DFT results

Formula  Symmetry  Functional  Remark  Maximum zone-center phonon frequency (no LO-TO splitting) [cm^-1]
ZrSnS₄  P2/m, monoclinic  rVV10  without LO-TO splitting  310